Task: estimate the HSE06 result for a complex of lanthanum replacing zirconium and silicon replacing zirconium in baddeleyite (zirconium dioxide) (charge 0, spin 1/2, about C1 symmetry, nucleus: Zr with 7 O at 2.03 to 2.24 Å, 2.22 Å from the atom with the most spin) (remark: a lower, rearranged state exists; the isotropic part is numerically unsure by about 3 MHz; the isotropic part lacks core polarization).
Answer: ⁹¹Zr isotropic hyperfine coupling constant 7.89 MHz

Task: estimate the r2SCAN on HSE06 geometries result for a complex of silicon replacing hafnium and strontium replacing hafnium in ordered Hf0.5Zr0.5O2 (Pc) (polar orthorhombic phase, Hf and Zr in alternate (001) planes, charge -1, spin 1/2, about C1 symmetry, nucleus: Zr with 7 O at 2.06 to 2.34 Å, 2.15 Å from the atom with the most spin) (remark: this charge is never the stable one; the isotropic part is numerically unsure by about 3 MHz; the isotropic part lacks core polarization; in a test radical the isotropic part was over 25% off the all-electron value).
Answer: ⁹¹Zr isotropic hyperfine coupling constant 0.41 MHz